Simulation summary

SnS2 (I41/amd), Rh substituting for Sn, 1 in 8
functional: WC
remark: doubtful: it includes the strain energy of another functional's geometry
substitution energy: 0.21 eV

Cs1 H1 (P-6m2), barium-on-cesium substitution, 1 of 18 replaced
functional: SCAN
remark: doubtful
total spin magnetic moment of the cell: 0.000 Bohr magnetons
largest atomic spin magnetic moment: 0.000 Bohr magnetons